DFT results

Hf4TaN4(001) (space group I4/m) (film 9.1 angstroms in thickness) was studied in r2SCAN, where its WF equals 3.0 eV.